| crystal | functional | result |
|---|---|---|
| P-3m1 La2O2S(0001) on C2/m MnPS3(001) | r2SCAN+rVV10 with HSE06 band edges | VBM of La2O2S relative to MnPS3 1.01 eV; CBM of La2O2S relative to MnPS3 2.11 eV |
| I41/a SrMoO4(001) on Pnma Sb2S3(100) | r2SCAN+rVV10 | work of separation (WoS) 0.268 J/m2; shortest nearest-neighbour distance across the interface 2.73 angstrom; interface dipole Δ -0.0594 eV |